Computed values

low-density non-crystalline InGaZnO<sub>4</sub> (mass density 4.75 g/cm³), O atom (bonded to 2 In and 2 Zn at 1.99 to 2.32 Å), melt-quench model no. 8, without defects / HSE06 on r2SCAN geometries (remark: such values missed their lab check; a learned potential made the glass) / ¹⁷O quadrupolar coupling constant C_Q 3.52 MHz